Simulation summary

## NaAsF4 in C2, monoclinic
DFT-PBEsol results
lowest eigenvalue of the piezoelectric strain tensor d_3jk (field along polar axis 3): -17.0 pC/N
maximum thickness-shear electromechanical coupling coefficient k²: 11.9 %
maximum e31,f: 0.29 C/m²
largest ratio of the squared effective piezoelectric coefficient e31,f to the absolute permittivity: 2.1 GPa

## PtSnS in P213
r2SCAN+rVV10 results
magnetization M: 0.00 Bohr magnetons per atom

## LiCoAlSi in F-43m, cubic
DFT (r2SCAN) results
mass per unit volume: 4.44 g/cc
energy relative to the most stable decomposition products: 64 meV/atom
cohesive energy: 3.98 eV per atom
density of states at the Fermi level: 0.31 per eV per atom

## Ba3SrNb2O9 in P-3m1, trigonal
hybrid DFT (HSE06) results
theoretical energy band gap: 4.44 eV

## NaGeAs in R3m, rhombohedral, temperature: 900, doping: 20
DFT (r2SCAN) results
conductivity effective mass at an electron concentration of 10²⁰ cm⁻³ and 900 K: 0.30 m₀
n-type Nv*K* at 900 K and a carrier density of 10²⁰ cm⁻³: 6.2
best-axis power factor S²σ at optimal electron doping at 900 K for a relaxation time of 10 fs: 86.8 μW/(cm K²)
hole conductivity effective mass m*c (p = 10²⁰ cm⁻³, T = 900 K): 0.45 m₀
Fermi surface complexity factor at 900 K for a hole concentration of 10²⁰ cm⁻³: 3.5
best-axis power factor S²σ at optimal hole doping at 900 K for a relaxation time of 10 fs: 106.6 μW/(cm K²)

## α-SnO in P4/nmm
DFT (r2SCAN) results
largest principal effective mass of holes: 2.24 m₀
energy separation to the next band at the valence band maximum: 3.00 eV
closest approach in energy of the next band to the lowest conduction band in the vicinity of the CBM: 0.00 eV
minimum splitting between the top two valence bands near the VBM: 3.00 eV
lightest in-plane electron effective mass (r2SCAN): 0.22 m₀
ratio of maximum to minimum in-plane electron effective mass in r2SCAN: 1.0

## Be7GeN6 in R-3m, rhombohedral, window: 100 350
DFT (r2SCAN) results
ν of the strongest IR band within 100–350 cm⁻¹: 246 cm⁻¹
integrated intensity of the strongest infrared band in the 100–350 cm⁻¹ region: 1785 km/mol per formula unit
integrated infrared intensity per unit volume over the 100–350 cm⁻¹ region: 19.97 km/mol per Å³
fraction of the full-spectrum IR intensity in the strongest line between 100 and 350 cm⁻¹: 11 %
highest Γ-point phonon frequency without LO–TO splitting: 1009 cm⁻¹

## Li3NHBr in R3m, rhombohedral
the Bethe-Salpeter equation (on r2SCAN's bands) results
lowest singlet exciton binding energy from the Bethe–Salpeter equation: 0.449 eV
first bright exciton energy above S1: 15 meV
total oscillator strength f_tot of the first bright exciton: 2.79 per nm³
oscillator strength f of the lowest-energy bright exciton, maximized over light polarization: 4.2 per nm³